{"compound": "PtCo₃Pd", "space_group": "Imm2", "method": "DFT-PBEsol", "cell volume per atom [Å^3/atom]": 12.4}